Calculated properties

| Compound | System | Functional | Remark | Result |
|---|---|---|---|---|
| the reaction CHCHN* → HCN* + CH* on Ni/Si-terminated NiSi(010) (axes b < a < c) | - | optB88-vdW//rev-vdW-DF2 | not checked against measurements | reaction energy (each species adsorbed separately) 0.20 eV |
| Br-Ge(111) surface with each top Ge atom singly terminated | etch step (*Ge)3GeBr + Br2(g) → (*Ge)2GeBr2 + *GeBr (Br2 breaking the Ge-Ge back bond), cell area 1.25 nm² | RPBE//r2SCAN+rVV10 | not checked against measurements; other bonds change too | reaction energy (from the separated reactants to the product) 0.17 eV |
| Si(100)(2×1)-Cl, one Cl atop each dimer atom | etch step Cl(g) → Cl (on its neighbour Si), with the surface's Si-Si parted (the first reaction of Cl• near the C-Si back bond of (*Si)2CCl2; once the site has reacted with 1 Cl2; C in place of the reacting Si atom), 1.18 nm² supercell | HSE06-D3(BJ)//r2SCAN+rVV10 | not checked against measurements; includes the strain of a crowded layer; the path was followed in a higher electronic state; without the halogen atom's spin-orbit coupling | reaction energy (from the separated reactants to the product) -1.59 eV |
| 5-fold site on the ScF3(100) surface | ligand transfer F* + AlCl(CH3)2 → Cl* + AlF(CH3)2, which hands Cl to a top Sc atom (originally bonded to 5 F; already with 1 Cl in place of as many F), 1.62 nm² supercell | RPBE//r2SCAN+rVV10 | not checked against measurements; other bonds change too | reaction energy (from the separated reactants to the separated products) 0.48 eV; reaction energy (from the separated reactants to the adsorbed products, before desorption) 0.52 eV; desorption energy of the gaseous product -0.04 eV |